Simulation summary

Compound	Case	Functional	Remark	Result
amorphous SiO2 with 4.1 OH/nm²	reaction O-H* + Ru(EtCp)2 → O-Ru(EtCp)* + EtCpH (Ru(EtCp)2 = bis(ethylcyclopentadienyl)ruthenium) at a full inhibitor layer of (3-aminopropyl)triethoxysilane (bound by APTES + H* → SiC7H18NO2* + C2H6O; 1.4 per nm²), surface cell area 1.45 nm², p = 10 Pa	transition-state theory on ωB97M-V//r²SCAN+rVV10	not checked against measurements; an unconfirmed saddle; one patch of a glass that a learned potential made; the slab has a lower form; with estimated vibrations	Arrhenius activation energy of the reaction from the adsorbed state at 250 °C 2.94 eV; common logarithm of the forward reaction rate coefficient (per second, from the adsorbed state) at 250 °C -17.2; common logarithm of the rate coefficient for the reverse process (per second) at 250 °C 5.7; log10 of the fraction of impinging molecules that react at 250 °C -27.0
NH2/NH-terminated amorphous Si3N4 (4.3 NH2/nm², 4.3 NH/nm²)	reaction N-H* + SiMe2(C2H4CF3)(NMe2) → N-SiMe2(C2H4CF3)* + HNMe2 (SiMe2(C2H4CF3)(NMe2) = (dimethylamino)dimethyl(3,3,3-trifluoropropyl)silane), surface cell area 1.16 nm², p = 10 Pa	transition-state theory on HSE06-D3(BJ)//r²SCAN+rVV10	r2SCAN+rVV10 missed its lab check on sticking probabilities; its edge-sharing tetrahedra may be unusually reactive; one patch of a glass that a learned potential made; the slab has a lower form	Arrhenius activation energy of the reaction from the adsorbed state at 250 °C 1.37 eV; common logarithm of the forward reaction rate coefficient (per second, from the adsorbed state) at 250 °C -2.2; common logarithm of the rate coefficient for the reverse process (per second) at 250 °C -4.6; log10 of the fraction of impinging molecules that react at 250 °C -13.3
bare Cu(111)	reaction Ru(EtCp)2 → C14H17Ru* + H* (by C-H scission; Ru(EtCp)2 = bis(ethylcyclopentadienyl)ruthenium) at a full inhibitor layer of methanethiol (bound by MeSH → CH3S* + ½ H2; 6.1 per nm²), 1.48 nm² cell, gas at 10 Pa	transition-state theory on rev-vdW-DF2//r²SCAN+rVV10	not checked against measurements; an unconfirmed saddle; with estimated vibrations	Arrhenius activation energy of the reaction from the adsorbed state at 250 °C 2.00 eV; common logarithm of the forward reaction rate coefficient (per second, from the adsorbed state) at 250 °C -5.4; log10 of the fraction of impinging molecules that react at 250 °C -18.0
chlorinated monoclinic HfO2(-111), with 2.3 terminal Cl and 6.9 bridging Cl per nm²	reaction Cl* + BuSH → SBu* + HCl (BuSH = butanethiol), 1.31 nm² cell, gas at 10 Pa	transition-state theory on optB88-vdW//r²SCAN+rVV10	r2SCAN+rVV10 missed its lab check on sticking probabilities; includes the strain of a crowded layer	Arrhenius activation energy of the reaction from the adsorbed state at 250 °C 1.69 eV; common logarithm of the forward reaction rate coefficient (per second, from the adsorbed state) at 250 °C -5.2; common logarithm of the rate coefficient for the reverse process (per second) at 250 °C 0.7; log10 of the fraction of impinging molecules that react at 250 °C -17.0
bare W(110)	reaction Hf(NMe2)4 → C8H23HfN4* + H* (by C-H scission; Hf(NMe2)4 = tetrakis(dimethylamido)hafnium) at a full inhibitor layer of acetylacetone (enol) (bound by Hacac → C5H7O2* + ½ H2; 2.7 per nm²), less one molecule per cell,, 1.48 nm² cell, gas at 10 Pa	transition-state theory on optB88-vdW//r²SCAN+rVV10	not checked against measurements; with estimated vibrations	Arrhenius activation energy of the reaction from the adsorbed state at 250 °C 0.29 eV; common logarithm of the forward reaction rate coefficient (per second, from the adsorbed state) at 250 °C 5.7; common logarithm of the rate coefficient for the reverse process (per second) at 250 °C 5.0; log10 of the fraction of impinging molecules that react at 250 °C -4.9
amorphous Al2O3 with 7.2 OH/nm²	reaction O-H* + WCl5 → O-WCl4* + HCl at a full inhibitor layer of acetylacetone (enol) (bound by Hacac + OH* → C5H7O2* + H2O; 3.6 per nm²), surface cell area 1.11 nm², p = 10 Pa	transition-state theory on r²SCAN+rVV10	not checked against measurements; a surface atom is drawn up, over an unknown barrier; an unconfirmed saddle; one patch of a glass that a learned potential made; the slab has a lower form; with estimated vibrations	Arrhenius activation energy of the reaction from the adsorbed state at 400 °C 1.50 eV; log₁₀ of the Arrhenius prefactor for the surface reaction starting from the adsorbed state, in s⁻¹, at 400 °C 12.1; common logarithm of the forward reaction rate coefficient (per second, from the adsorbed state) at 400 °C 0.9; common logarithm of the rate coefficient for the reverse process (per second) at 400 °C 3.9; log10 of the fraction of impinging molecules that react at 400 °C -11.8
bare ruthenium(0001)	reaction Hf(NEtMe)4 → C12H31HfN4* + H* (by C-H scission; Hf(NEtMe)4 = tetrakis(ethylmethylamido)hafnium) at a full inhibitor layer of acetic acid (bound by AcOH → C2H3O2* + ½ H2; 7.6 per nm²), less one molecule per cell,, surface cell area 1.57 nm², p = 10 Pa	transition-state theory on r²SCAN+rVV10	not checked against measurements; with estimated vibrations	Arrhenius activation energy of the reaction from the adsorbed state at 250 °C 0.84 eV; log₁₀ of the Arrhenius prefactor for the surface reaction starting from the adsorbed state, in s⁻¹, at 250 °C 9.7; common logarithm of the forward reaction rate coefficient (per second, from the adsorbed state) at 250 °C 1.6; common logarithm of the rate coefficient for the reverse process (per second) at 250 °C 12.0; log10 of the fraction of impinging molecules that react at 250 °C -12.8
bare platinum(111)	reaction MoCl5 → MoCl4* + Cl* at a full inhibitor layer of 3-hexyne (bound by hexyne → C6H9* + ½ H2; 3.0 per nm²), less one molecule per cell,, surface cell area 1.67 nm², p = 10 Pa	transition-state theory on rev-vdW-DF2//r²SCAN+rVV10	not checked against measurements; an unconfirmed saddle; with estimated vibrations	Arrhenius activation energy of the reaction from the adsorbed state at 400 °C 0.75 eV; common logarithm of the forward reaction rate coefficient (per second, from the adsorbed state) at 400 °C 7.6; common logarithm of the rate coefficient for the reverse process (per second) at 400 °C 10.0; log10 of forward reaction events per site per second at 400 °C, disregarding the reverse reaction 3.9